DFT results

Compound  System  Method  Remark  Harm. freq. [cm-1]
amorphous SiO₂ with a surface OH density of 4.1 nm⁻²  band of the N-C stretch of CH2 bonded to C and N (mixed with the N-C stretch of CH3 bonded to N; the higher in wavenumber of 2 such; one mode per cell) at the reacting site before the step (O)2Hf(NEtMe)2* + H2O → (O)2Hf(NEtMe)(OH)* + HNEtMe (earlier: Hf(NEtMe)4 binds at O-H and loses NEtMe as HNEtMe, then the grafted group loses NEtMe as HNEtMe to another O-H), 1.5 nm² surface cell  rev-vdW-DF2  such values missed their lab check in r2SCAN+rVV10; one small patch, and a learned potential made the glass  1134